Sr₂MnFeO₆ in P4/mmm, No. 123, neutral manganese-on-iron antisite defect, 40 atoms/cell / r2SCAN+rVV10 / average DOS within approximately ±0.4 eV of the Fermi level 0.150 states/eV per atom / spin polarization ratio near the Fermi energy 34.39 % / total spin magnetic moment of the cell 27 Bohr magnetons / largest local magnetic moment (spin contribution) 3.268 Bohr magnetons
Ta2W4Mo in Cm, neutral W vacancy (site 1 of 4), 28-atom cell / r2SCAN+SOC / average DOS within approximately ±0.4 eV of the Fermi level 0.551 states/eV per atom
Pd₈Ga₂Ge in Immm, No. 71, neutral oxygen in an interstitial position, 33 atoms/cell / PBEsol / average DOS within approximately ±0.4 eV of the Fermi level 0.415 states/eV per atom
TaPt12In3 in P4/mmm / r2SCAN+SOC / average DOS within approximately ±0.4 eV of the Fermi level 0.471 states/eV per atom